Computed values

the reaction CH2CO* → CH2C* + O* on Ru(10-11) was studied in RPBE//rev-vdW-DF2 (remark: not checked against measurements), where its reaction energy (each species adsorbed separately) equals -0.85 eV.